Simulation summary

When Ag2 Cd1 Hf1 [Fm-3m] is calculated with r2SCAN meta-GGA, the net magnetic moment is 0.00 μB per atom.

When C2 Eu1 W1 [Pnma] is calculated with r2SCAN meta-GGA, the net magnetic moment is 1.69 μB per atom.

When Cs3Na2TiAs3 [C2/m] is calculated with DFT (PBE), the net magnetic moment is 0.00 μB per atom.

When CsAlMo2O8 [P-3m1] is calculated with r²SCAN+U, the net magnetic moment is 0.00 μB per atom.

We ran r2SCAN meta-GGA on Al2 Cs1 O8 Rb1 Ti2 [P-4] and found that its net magnetic moment is 0.00 μB per atom.

When B4 Co1 Mn1 V2 [Pmm2] is calculated with r2SCAN meta-GGA, the net magnetic moment is 0.00 μB per atom.

We ran r2SCAN meta-GGA on I2 La2 Sb1 [P-3m1] and found that its net magnetic moment is 0.00 μB per atom.

We ran PBE0 on magnesium metaborate (MgB2O4) [Pbcn] and found that its net magnetic moment is 0.00 μB per atom.

We ran DFT (PBE) on Mg1 Sn7 [Fm-3m] and found that its net magnetic moment is 0.00 μB per atom.

When Cr3 Fe2 Mg1 O8 [R-3m] is calculated with r2SCAN meta-GGA, the net magnetic moment is 0.00 μB per atom.

We ran r²SCAN+rVV10 on Cs4 Cu1 Hg1 O4 [C2/c] (remark: the magnetic order is undecided) and found that its net magnetic moment is 0.10 μB per atom.

We ran r2SCAN meta-GGA on scandium diboride (ScB2) [Fd-3m] and found that its net magnetic moment is 0.00 μB per atom.